Compound, Case, Functional, Remark, Result
In-Ga-O in the amorphous phase (In:Ga at. ratio 1:1), "36 In atoms, sample 8, generated by quenching, no defect introduced", LAK on r2SCAN geometries, "such values missed their lab check, which had only other elements; a learned potential made the glass", "all-site mean magnitude of C_Q (e²qQ/h) for ¹¹⁵In 226 MHz; mean abs(C_Q) of ¹¹⁵In (17 sites, In–O CN = 5) 237 MHz; mean abs(C_Q) of ¹¹⁵In (18 sites, In–O CN = 6) 220 MHz"
amorphous In-Ga-Zn-O (In:Ga:Zn = 1:4:1), without defects, LAK on r2SCAN geometries, "such values missed their lab check, which had only other elements; a learned potential made the glass", mean absolute ¹¹⁵In quadrupolar coupling constant C_Q averaged over 8 quenched samples 197 MHz; lowest per-sample mean magnitude of the ¹¹⁵In nuclear quadrupole coupling constant C_Q across 8 quenched samples 166 MHz; average absolute indium-115 quadrupole coupling constant C_Q (largest of 8 quenched samples) 224 MHz; 1σ sample-to-sample spread in the mean absolute ¹¹⁵In quadrupolar coupling constant C_Q across 8 quenched samples 21 MHz
amorphous In-Ga-Zn-O (In:Ga:Zn = 1:3:6), "7 In atoms, sample 8, generated by quenching, no defect introduced", LAK on r2SCAN geometries, "such values missed their lab check, which had only other elements; a learned potential made the glass", "all-site mean magnitude of C_Q (e²qQ/h) for ¹¹⁵In 216 MHz; mean abs(C_Q) of ¹¹⁵In (6 sites, In–O CN = 5) 221 MHz"
In-Ga-O in the amorphous phase (In:Ga at. ratio 1:5), "12 In atoms, sample 3, generated by quenching, no defect introduced", LAK on r2SCAN geometries, "such values missed their lab check, which had only other elements; a learned potential made the glass", "all-site mean magnitude of C_Q (e²qQ/h) for ¹¹⁵In 207 MHz; mean abs(C_Q) of ¹¹⁵In (5 sites, In–O CN = 5) 209 MHz; mean abs(C_Q) of ¹¹⁵In (7 sites, In–O CN = 6) 205 MHz"
amorphous form of In₂O₃, "72 In atoms, sample 7, generated by quenching, no defect introduced", LAK on r2SCAN geometries, "such values missed their lab check, which had only other elements; a learned potential made the glass", "all-site mean magnitude of C_Q (e²qQ/h) for ¹¹⁵In 201 MHz; mean abs(C_Q) of ¹¹⁵In (6 sites, In–O CN = 4) 246 MHz; mean abs(C_Q) of ¹¹⁵In (32 sites, In–O CN = 5) 223 MHz; mean abs(C_Q) of ¹¹⁵In (34 sites, In–O CN = 6) 172 MHz"
In-Zn-O in the amorphous phase (In:Zn at. ratio 1:2), "24 In atoms, sample 6, generated by quenching, no defect introduced", r2SCAN with semicore states, "such values missed their lab check, which had only other elements; a learned potential made the glass", "all-site mean magnitude of C_Q (e²qQ/h) for ¹¹⁵In 221 MHz; mean abs(C_Q) of ¹¹⁵In (15 sites, In–O CN = 5) 237 MHz; mean abs(C_Q) of ¹¹⁵In (9 sites, In–O CN = 6) 194 MHz"